Calculated properties

Q: What does r2SCAN give for CrRhIr (I4mm, No. 107)?
A: The colour CIELAB (L*) is 86, the colour CIELAB (a*) is 0.00, the colour CIELAB (b*) is 2 and the colour CIELAB (C*) is 2.

Q: What does r2SCAN give for iron trialuminide (Cmcm, No. 63)?
A: The colour CIELAB (L*) is 71, the colour CIELAB (a*) is -2, the colour CIELAB (b*) is -1 and the colour CIELAB (C*) is 3.

Q: What does r2SCAN give for YPdAs (P63mc)?
A: The colour CIELAB (L*) is 79, the colour CIELAB (a*) is -1, the colour CIELAB (b*) is 3 and the colour CIELAB (C*) is 3.

Task: estimate the r2SCAN result for ZrCu5 (P6/mmm, No. 191).
Answer: colour CIELAB (L*) 81, colour CIELAB (a*) 2, colour CIELAB (b*) 5 and colour CIELAB (C*) 6

Task: estimate the r2SCAN result for Sc2Ir4GaSi3 (P-4m2, No. 115).
Answer: colour CIELAB (L*) 75, colour CIELAB (a*) 2, colour CIELAB (b*) -2 and colour CIELAB (C*) 3

Q: What does r2SCAN give for TlCuScS3 (P21/m)?
A: The colour CIELAB (L*) is 53, the colour CIELAB (a*) is 7, the colour CIELAB (b*) is -10 and the colour CIELAB (C*) is 12.

Task: estimate the r2SCAN result for La2PdCu4Ge3 (P-4m2, No. 115).
Answer: colour CIELAB (L*) 77, colour CIELAB (a*) 0.00, colour CIELAB (b*) 5 and colour CIELAB (C*) 5

Task: estimate the r2SCAN result for ScAg2Zn2 (Cm, No. 8).
Answer: colour CIELAB (L*) 79, colour CIELAB (a*) 1, colour CIELAB (b*) 12 and colour CIELAB (C*) 12

Task: estimate the r2SCAN result for CaMnCoP2 (I-4m2, No. 119).
Answer: colour CIELAB (L*) 72, colour CIELAB (a*) 3, colour CIELAB (b*) 8 and colour CIELAB (C*) 9

Task: estimate the r2SCAN result for Zr3ZnAl3 (C2/m, No. 12).
Answer: colour CIELAB (L*) 74, colour CIELAB (a*) 1, colour CIELAB (b*) 1 and colour CIELAB (C*) 2

Task: estimate the r2SCAN result for BaCuZnP2 (C2/m).
Answer: colour CIELAB (L*) 62, colour CIELAB (a*) 2, colour CIELAB (b*) -4 and colour CIELAB (C*) 4

Task: estimate the r2SCAN result for RhCu5Au6 (Immm, No. 71).
Answer: colour CIELAB (L*) 85, colour CIELAB (a*) -1, colour CIELAB (b*) 9 and colour CIELAB (C*) 9

Q: What does r2SCAN give for La3ThPa2N6 (C2/m, No. 12)?
A: The colour CIELAB (L*) is 63, the colour CIELAB (a*) is 1, the colour CIELAB (b*) is 24 and the colour CIELAB (C*) is 24.

Task: estimate the r2SCAN result for Ti4Au2CN (P-3m1, No. 164).
Answer: colour CIELAB (L*) 76, colour CIELAB (a*) -1, colour CIELAB (b*) 2 and colour CIELAB (C*) 2

Task: estimate the r2SCAN result for SrPtAl (P4/nmm).
Answer: colour CIELAB (L*) 84, colour CIELAB (a*) -2, colour CIELAB (b*) 7 and colour CIELAB (C*) 7

Task: estimate the r2SCAN result for Ti2CuAu (P4mm, No. 99).
Answer: colour CIELAB (L*) 82, colour CIELAB (a*) -5, colour CIELAB (b*) 12 and colour CIELAB (C*) 13

Task: estimate the r2SCAN result for antiperovskite Ni3CdN.
Answer: colour CIELAB (L*) 67, colour CIELAB (a*) 3, colour CIELAB (b*) -1 and colour CIELAB (C*) 4

Q: What does r2SCAN+rVV10 give for Sr4AuBi2Sb2 (C2/m, No. 12)?
A: The colour CIELAB (L*) is 73, the colour CIELAB (a*) is -2, the colour CIELAB (b*) is -2 and the colour CIELAB (C*) is 3.

Q: What does r2SCAN give for Ca2Rh2Tl3 (C2/m, No. 12)?
A: The colour CIELAB (L*) is 77, the colour CIELAB (a*) is 2, the colour CIELAB (b*) is 1 and the colour CIELAB (C*) is 2.

Task: estimate the r2SCAN result for YPt3Ga3 (R-3).
Answer: colour CIELAB (L*) 77, colour CIELAB (a*) 2, colour CIELAB (b*) 2 and colour CIELAB (C*) 2

Task: estimate the r2SCAN result for YScNiIr (F-43m, No. 216).
Answer: colour CIELAB (L*) 69, colour CIELAB (a*) 9, colour CIELAB (b*) 7 and colour CIELAB (C*) 11

Task: estimate the r2SCAN result for BaAu2GaGe (P4/nmm, No. 129).
Answer: colour CIELAB (L*) 83, colour CIELAB (a*) -3, colour CIELAB (b*) 1 and colour CIELAB (C*) 3

Task: estimate the r2SCAN result for ScPtGaAl (Cmc21).
Answer: colour CIELAB (L*) 78, colour CIELAB (a*) 1, colour CIELAB (b*) 5 and colour CIELAB (C*) 5

Q: What does r2SCAN give for Zr2CBi (P63/mmc, No. 194)?
A: The colour CIELAB (L*) is 77, the colour CIELAB (a*) is -4, the colour CIELAB (b*) is 7 and the colour CIELAB (C*) is 8.